First-principles data

| formula | case | method | remark | initial-state contribution to the Mo 3d XPS binding-energy shift from the pristine crystal, averaged over 2 atoms 4.0 Å from the defect centre [eV] | initial-state contribution to the S 2p XPS binding-energy shift from the pristine crystal, averaged over 2 atoms 4.1 Å from the defect centre [eV] |
|---|---|---|---|---|---|
| 2H-molybdenum disulphide | complex formed by carbon substituting for sulfur and rhenium substituting for molybdenum (C_S–Re_Mo), 2H stacking, cell parameters taken from experiment, defect charge +1 | r2SCAN | such values missed their lab check, which had only other elements | 0.43 | 0.30 |